First-principles data

* tetragonal Al2NiRu (space group P4/mmm, #123), neutral ruthenium antisite on the nickel site, vs. pure elements, 32 atoms/cell: GGA-PBE formation enthalpy 0.21 eV
* trigonal AlIn2N3 (space group P3m1, #156), neutral indium antisite on the aluminum site (site 1 of 2), vs. pure elements, 36 atoms/cell: SevenNet-l3i5+D3(BJ) (machine-learned potential) formation enthalpy 2.06 eV
* tetragonal RuWN (space group P4/nmm, #129), neutral vacancy on the tungsten sublattice, vs. pure elements, 24 atoms/cell: GGA-PBEsol formation enthalpy -0.53 eV
* trigonal Mo2SeTe3 (space group P3m1, #156), neutral vacancy on the tellurium sublattice (site 1 of 3), vs. pure elements, 24 atoms/cell: SevenNet-0 (machine-learned potential) (remark: doubtful: it includes the strain energy of another functional's geometry) formation enthalpy 2.00 eV
* rhombohedral Al4CuRu (space group R-3m, #166), neutral vacancy on the ruthenium sublattice, vs. pure elements, 24 atoms/cell: r²SCAN formation enthalpy 1.83 eV
* rhombohedral ZrHfAl4C5 (space group R3m, #160), neutral vacancy on the aluminum sublattice (site 4 of 4), vs. pure elements, 33 atoms/cell: PET-OMat-S (machine-learned potential) formation enthalpy 5.19 eV
* orthorhombic NbTi2Hf2N5 (space group Imm2, #44), neutral hafnium antisite on the niobium site, vs. pure elements, 50 atoms/cell: GGA-PBEsol formation enthalpy -1.38 eV
* rhombohedral Al3ZnC3 (space group R3m, #160), neutral vacancy on the zinc sublattice, vs. pure elements, 28 atoms/cell: GGA-PBEsol formation enthalpy 3.05 eV
* hexagonal RuReB4 (space group P-6m2, #187), neutral vacancy on the rhenium sublattice, vs. pure elements, 24 atoms/cell: PET-OMat-S (machine-learned potential) formation enthalpy 5.85 eV
* rhombohedral InSc4N5 (space group R-3m, #166), neutral nitrogen self-interstitial, vs. pure elements, 30 atoms/cell: GGA-PBEsol formation enthalpy 3.13 eV
* Ba2ZnWO6 (space group Fm-3m), neutral W-on-Zn antisite, 40-atom cell, from the pure elements: LAK (remark: doubtful: it includes the strain energy of another functional's geometry) formation enthalpy 1.95 eV
* monoclinic Ta2YLaO8 (space group P2, #3), neutral oxygen self-interstitial, vs. pure elements, 24 atoms/cell: MACE-MPA-0 (machine-learned potential) formation enthalpy 1.11 eV
* post-perovskite PtCaO3, neutral calcium antisite on the platinum site, vs. pure elements, 30 atoms/cell: vdW-DF-cx (remark: doubtful: it includes the strain energy of another functional's geometry) formation enthalpy -3.18 eV
* rutile-type ZrO2 (space group P42/mnm), neutral N interstitial, 24-atom cell, O-rich: GGA-PBE formation enthalpy 4.37 eV
* NbWSSe3 (space group P3m1), neutral W vacancy, 24-atom cell, from the pure elements: PET-OMat-S (machine-learned potential) (remark: doubtful: it includes the strain energy of another functional's geometry) formation enthalpy 4.32 eV
* rhombohedral NbTaC2 (space group R-3m, #166), neutral vacancy on the tantalum sublattice, vs. pure elements, 28 atoms/cell: SCAN (remark: doubtful: it includes the strain energy of another functional's geometry) formation enthalpy 3.83 eV
* trigonal BAl3P2As2 (space group P3m1, #156), neutral oxygen interstitial defect, vs. pure elements, 32 atoms/cell: GGA-PBEsol formation enthalpy -2.74 eV
* Pb3ZrTi2O9 (space group Cmm2), neutral Zr-on-Ti antisite, 30-atom cell, from the pure elements: MACE-MPA-0+D3(BJ) (machine-learned potential) formation enthalpy -0.40 eV
* triclinic Sn6Ge3Si5 (space group P1, #1), neutral tin antisite on the silicon site (next to 2 Si and 2 Sn), vs. pure elements, 28 atoms/cell: r²SCAN formation enthalpy 0.17 eV
* tetragonal hafnium titanate (space group P-421m, #113), neutral vacancy on the hafnium sublattice, vs. pure elements, 24 atoms/cell: r²SCAN (remark: doubtful: it includes the strain energy of another functional's geometry) formation enthalpy 17.47 eV
* TiNbB2 (space group Amm2), neutral B vacancy (site 2 of 2), 28-atom cell, from the pure elements: r²SCAN formation enthalpy 3.49 eV
* MoTaSe4, neutral vacancy on the tantalum sublattice in a sheet, vs. pure elements, 36 atoms/cell: GGA-PBE formation enthalpy 5.05 eV
* Pd (space group I4/mmm), neutral Pd vacancy, under +1% of biaxial strain in the (001) plane, 27-atom cell, from the pure elements: EAM (force field) formation enthalpy 1.50 eV; vs observed: Pd (phase not stated): vacancy formation energy = 1.85 eV (monovacancy enthalpy)
* triclinic GaAgBeS3 (space group P-1, #2), neutral vacancy on the gallium sublattice, vs. pure elements, 36 atoms/cell: PET-MAD-S 1.6 (machine-learned potential) formation enthalpy 3.50 eV
* monoclinic Sc5YN6 (space group C2/m, #12), neutral vacancy on the scandium sublattice (site 1 of 3), vs. pure elements, 24 atoms/cell: GGA-PBEsol (remark: doubtful: it includes the strain energy of another functional's geometry) formation enthalpy 9.70 eV
* CdCl2-type cadmium(II) bromide (space group R-3m, #166), neutral oxygen interstitial defect, supercell size: 36 atoms, chemical potential limit: Br-rich: r2SCAN+D3(BJ) (remark: doubtful: it includes the strain energy of another functional's geometry) formation enthalpy 0.72 eV
* trigonal Ga4CaBaP4 (space group P-3m1, #164), neutral fluorine interstitial defect, vs. pure elements, 30 atoms/cell: PET-MAD-S 1.6 (machine-learned potential) formation enthalpy -3.75 eV
* tetragonal NiCoSi4 (space group P4/mmm, #123), neutral vacancy on the cobalt sublattice, vs. pure elements, 24 atoms/cell: MACE-MPA-0 (machine-learned potential) formation enthalpy 3.12 eV
* corundum V2O3 (space group R-3c), neutral V vacancy, 40-atom cell, O-rich: GGA-PBE (remark: doubtful: it includes the strain energy of another functional's geometry) formation enthalpy -3.79 eV
* CsCl-type ruthenium monoaluminide, neutral vacancy on the aluminum sublattice, supercell size: 32 atoms, chemical potential limit: Ru-rich: SevenNet-l3i5 (machine-learned potential) formation enthalpy 3.22 eV
* trigonal Zn3CdTe4 (space group P3m1, #156), neutral vacancy on the zinc sublattice (site 2 of 3), vs. pure elements, 32 atoms/cell: PET-OMat-S (machine-learned potential) formation enthalpy 2.00 eV
* trigonal GeBiSb3Te7 (space group P3m1, #156), neutral vacancy on the antimony sublattice (site 2 of 3), vs. pure elements, 36 atoms/cell: r2SCAN+rVV10 formation enthalpy 1.49 eV